Simulation summary

formula, symmetry, functional, remark, result
Na2AgC2O6, "P21/c, No. 14", r2SCAN, -, mh* (∥ b) 2.9 m0; m* of holes at 2° from the c-axis 7.5 m0
V4Ta2C3P3, "C2/c, No. 15", r2SCAN, -, imaginary part of the interband dielectric function at 0.5 eV 56; imaginary part of the interband dielectric function at 0.75 eV 45; imaginary part of the interband dielectric function at 1 eV 36; imaginary part of the interband dielectric function at 1.25 eV 26; imaginary part of the interband dielectric function at 1.5 eV 26; imaginary part of the interband dielectric function at 2 eV 20
AgVO2F2, P21/m, r²SCAN shifted to the HSE06 gap, -, refractive index n (λ → ∞) 2.15; electronic dielectric constant 4.64; index of refraction at 589 nm 2.32; zero-frequency electronic birefringence Δn(0) 0.277; optical birefringence at 589 nm 0.334; photon energy at which the direct absorption coefficient reaches 1 μm⁻¹ 2.66 eV
CrLaSrO4, "I4mm, No. 107", r²SCAN+U, -, splitting between the top valence band and the next same-spin band 0.28 eV
NpCeRb2O6, "Fm-3m, No. 225", r²SCAN+U, -, nearest-neighbour bond length d(Np–O) 2.08 angstrom; nearest-neighbour bond length d(Ce–O) 2.26 angstrom; nearest-neighbour bond length d(Rb–O) 3.07 angstrom
AgCr2S4, C2/m, r2SCAN, elastically unstable, elastic tensor component C44 34.2 GPa; elastic tensor component C55 25.0 GPa; elastic tensor component C66 2.4 GPa; elastic tensor component C15 1.4 GPa; elastic tensor component C25 8.4 GPa; elastic tensor component C35 -9.8 GPa
RbNa2MnS4, I-42m, r²SCAN+rVV10, -, nearest-neighbour bond length d(Mn–S) 2.11 angstrom; nearest-neighbour bond length d(Na–S) 2.74 angstrom; nearest-neighbour bond length d(Rb–S) 3.43 angstrom
C3H5N, Pnma, r²SCAN+rVV10, -, me* along c 0.63 m0; effective electron mass in the a direction 1.2 m0; electron effective mass along b 1.3 m0
Y2Rh4ZnGa3, P-4m2, r2SCAN, -, number of 4s electrons per gallium atom in filled states 1.2; DOS-weighted average of E − EF over occupied Ga 4s states -7.07 eV; number of 4p electrons per gallium atom in filled states 2.2; DOS-weighted average of E − EF over occupied Ga 4p states -3.09 eV
MnCa2H6, "Fm-3m, No. 225", r2SCAN, -, hydrostatic pressure coefficient of the energy gap 2.9 meV/GPa; calculated V(dE_g/dV) -0.17 eV; calculated derivative of the smallest direct gap with respect to ln V -0.17 eV; slope of ln(magnetic moment) vs. ln(volume) 0.24; bulk modulus 60.2 GPa
GaAg3La, "Cmcm, No. 63", r2SCAN, -, plasma frequency ωp 3.94 eV; rms Fermi velocity ⟨v_F²⟩^(1/2) 5.06 ×10⁵ m/s; λ × ρ0 17.2 ×10⁻¹⁶ Ω m²; min. plasma freq. 3.65 eV; maximum plasma frequency 4.26 eV; product of resistivity and electron mean free path along the most favourable axis 15.1 ×10⁻¹⁶ Ω m²
AuAsSe4, P-1, r²SCAN + spin-orbit coupling, -, energy separation of the spin-split valence bands 0.00 meV; coefficient α of the SOC-induced valence-band spin splitting 0.00 eV Å; CB spin splitting 0.00 meV; conduction band spin splitting parameter αc 0.00 eV Å
Au2Pd3Ti3, "P4/mmm, No. 123", r2SCAN, -, compression modulus 172 GPa
V3CoIr6, P21/m, r2SCAN, -, DOS at EF with SOC 0.58 per eV per atom; cohesive energy Ec including the spin-orbit interaction 6.14 eV atom⁻¹
KCeTiO4, P4/nmm, r²SCAN+U, -, number of 3p electrons per potassium atom in filled states 5.9; VBM-referenced center of mass of the occupied K 3p partial DOS -14.62 eV; number of 5d electrons per cerium atom in filled states 1.2; VBM-referenced center of mass of the occupied Ce 5d partial DOS -4.85 eV; number of 4f electrons per cerium atom in filled states 1.2; VBM-referenced center of mass of the occupied Ce 4f partial DOS -0.55 eV
Ta4K2O11, "R-3c, No. 167", r2SCAN, -, hydrostatic pressure coefficient of the energy gap 18.6 meV/GPa; calculated V(dE_g/dV) -3.50 eV; calculated derivative of the smallest direct gap with respect to ln V -3.58 eV; bulk modulus 189 GPa
Mg8RuSn2, Immm, r2SCAN, -, DOS at EF with SOC 0.26 per eV per atom
BiCe6S12, "R-3, No. 148", r²SCAN+rVV10, -, DOS at EF with SOC 1.47 per eV per atom
Ti2HfSi2, "P4/mbm, No. 127", r2SCAN, -, elastic tensor component C11 338 GPa; elastic tensor component C12 60.6 GPa; elastic tensor component C13 89.2 GPa; elastic tensor component C33 206 GPa; elastic tensor component C44 116 GPa; elastic tensor component C66 98.1 GPa
Pd3Ba2Ge5, "Ibam, No. 72", r2SCAN, -, DOS(EF) 0.46 per eV per atom
Eu2B5O9Br, "Pnn2, No. 34", r2SCAN, -, elastic tensor component C11 148 GPa; elastic tensor component C12 23.3 GPa; elastic tensor component C13 37.5 GPa; elastic tensor component C22 133 GPa; elastic tensor component C23 52.9 GPa; elastic tensor component C33 207 GPa
Sn2AgBa2, "C2/m, No. 12", r2SCAN, -, elastic tensor component C46 -1.4 GPa
Mg3Ag4In2, P-3m1, r2SCAN, "metallic, and in good metals electrons carry most of the heat", B/G 2.78; longitudinal wave velocity 3.88 km s⁻¹; transverse sound velocity 1.91 km s⁻¹; average speed of sound 2.15 km s⁻¹; θ_Debye 240 K; theoretical minimum κL 0.60 W/mK
palladium pyrophosphate, "C2/m, No. 12", r2SCAN, -, mean Bader basin volume V_Bader of Pd 18.2 Å3; mean Bader basin volume V_Bader of P 2.8 Å3; mean Bader basin volume V_Bader of O 13.9 Å3